Calculated properties

HSE06 predicts that tetragonal SrTaNO2 (space group P4mm) has a formation enthalpy of -2.5 eV per atom.

rVV10 predicts that orthorhombic ordered SnS0.5Te0.5 (space group Pmn21) has a V/N of 30 Å³ per atom.

HSE06 predicts that TiHfCu2Ge4 (space group P4mm) has a density of states N(E) averaged over approximately EF ± 0.2 eV of 0.361 states/eV per atom.

r2SCAN gives trigonal HfTi3Si2C6 (space group P3m1) a reciprocal of the direction-averaged inverse hole effective mass of 1.709 m_e.

vdW-DF3-opt2 gives defect chalcopyrite CdAl2Te4 (space group I-4) a formation enthalpy of -0.4 eV per atom.

LDA gives tetragonal Hf4PtPd (space group P4/mmm) a calculated bandgap of 0.0 eV.

DD-PBE0 gives rhombohedral BaTiO3 (uniaxial strain ∥ [11-20]: +1.5%, transverse dimensions constant) a calculated smallest direct gap of 4.242 eV. As measured, unstrained BaTiO3 (P4mm) has a smallest direct gap of 3.05 eV (298 K, optical absorption).

HISS+SOC gives pyrite-type PtP2 a calculated bandgap of 2.2 eV.